Calculated properties

When a surface Ti atom (bonded to H and 8 Si; 0.1 Å below the adsorbate-free surface's top heavy atom) beside intact adsorbed W(NtBu)2(NMe2)2 on clean (001) face of TiSi2 in the C54 structure (surface coverage 0.64 nm⁻²) is calculated with r2SCAN on r2SCAN+rVV10 geometries (remark: the thin slab distorts; the surface is metastable, as it has a lower form; partly dissociated, with a bond stretched by over 18%; a bond of the surface opens), the ground-state QTAIM charge of Ti is 1.23 e and the QTAIM charge of Ti in the presence of the core hole, including the hole's charge is 0.83 e. When a surface Ti atom (bonded to 5 O, and to O of the adsorbate; 2.6 Å below the adsorbate-free surface's top heavy atom) beside reacted MoO2Cl2 (turned into Cl2FMoO2 (with F from the slab, on F and Ti)) on fluorinated anatase TiO2(101), with 5.2 terminal F and 5.2 bridging F per nm² (surface coverage 0.86 nm⁻²) is calculated with r2SCAN on r2SCAN+rVV10 geometries (remark: other products may be lower), the ground-state QTAIM charge of Ti is 2.33 e and the QTAIM charge of Ti in the presence of the core hole, including the hole's charge is 2.12 e.